- trigonal ordered Hg0.5Mg0.5Se (space group P3m1): DFT-HSE06 theoretical minimum direct band gap 0.938 eV
- YAlO3 (space group Pnma), at 3 GPa: BEEF-vdW theoretical energy gap 5.73 eV